Simulation summary

Crystal	Space group	Case	Theory	Remark	Result
orthorhombic InScLaN₃	Imm2	-	mBEEF	-	calculated band gap 0.56 eV
hexagonal Zn₅Au	P6̄2m	at 2.5 GPa	hybrid DFT (HSE06)	without LO-TO splitting	ω_max(Γ) 210 cm^-1
orthorhombic BaCaGeBi	Pmmm	using the BaCaSnBi cell parameters	DFT (r2SCAN)	without LO-TO splitting	ω_max(Γ) 136 cm^-1
hexagonal Al₄SiC₄	P6₃mc	+1.5% (0001) biaxial strain	hybrid DFT (HSE06)	-	lowest ω_opt(Γ) (< 0 if imaginary) 84.84 cm^-1
orthorhombic ordered Ge₁.₅Si₁.₅C	Pmm2	-	DFT (LDA)	-	density of electronic states g(E) within roughly 0.2 eV on either side of the Fermi level 0.078 states/eV per atom
CsKNaSb	P-3m1	-	DFT (r2SCAN)	-	lowest ω_opt(Γ) (< 0 if imaginary) 35.83 cm^-1
cubic ZnPbK₂F₆	Fm3̄m	-	LAK	doubtful: it includes the strain energy of another functional's geometry	formation energy from the elements -2.88 eV/atom
orthorhombic SnAuAgLi₂S₄	I222	-	TM	-	formation energy from the elements -0.47 eV/atom
trigonal ordered Ga₀.₇₅Al₀.₂₅P	P3m1	using the Ga₃AlAs₄ cell parameters	r2SCAN0	-	calculated band gap 2.77 eV
monoclinic Sc₂B₂O₄SeS	Cm	-	optB88-vdW	-	atomic volume 16.4 Å³/atom
In2Ga2PAs3	P3m1	+3.6% uniaxial strain along [0001]	PET-OMAD-S (machine-learned potential)	-	E_strain 11.11 meV per atom; applied uniaxial stress (σ > 0 for tension) 3.916 GPa
orthorhombic Ti₂MoHfN₄	Pmmm	-	DFT (PBEsol)	-	elastic-constant Debye temperature T_D 637.5 K
BeZnGe2As4	I-4	+2.25% shear strain between [100] and [001]	DFT (PBEsol)	-	lowest ω_opt(Γ) (< 0 if imaginary) 80.64 cm^-1
In2AlAs3	P3m1	-	DFT (r2SCAN)	-	ρ_calc 5.023 g/cm³; mean distance to the closest neighbouring atom 2.545 Å; unit-cell parameter a 4.215 Å; cell parameter along the c axis 10.34 Å; mean distance d_avg of the 4 nearest atoms from the As site 2.584 Å
D022 Al₃V	-	-0.5% (110) biaxial strain	DFT (r2SCAN)	-	strain perpendicular to the (110) plane 0.121 %
tetragonal ordered Ge₀.₂₅Si₀.₇₅	P4̄m2	+3% shear, axes [100] and [001]	hybrid DFT (HSE06)	-	calculated band gap 0.78 eV